Task: estimate the r2SCAN meta-GGA result for an O atom (bonded to 3 In and 1 Ga; 2.68 Å from the defect) at interstitial H (charge -1; as H on metal; nearest metals In at 2.0 Å, In at 2.0 Å, Zn at 2.4 Å, Zn at 2.9 Å and In at 3.1 Å) in amorphous InGaZnO4 of low density (5.53 g/cm³) (remark: not checked against measurements; a learned potential made the glass; usually not the lowest form at this charge; without the cell's charged background, about 0.2 eV higher per unit of positive charge; with the core hole its sign may differ).
Answer: initial-state O 1s core-level binding energy shift relative to the O average in the defect-free film 0.21 eV and O 1s binding energy shift in the initial-state approximation, relative to the same atom without the defect -0.02 eV